First-principles data

DFT-LDA gives monoclinic MnBiTe3 in C2/m (sheared by +1.5% between the [001] and [010] axes) a theoretical band gap of 0.00 eV.

DFT (PBE) gives rhombohedral NaCrTe2 in R-3m a volume of 26.6 A^3/atom.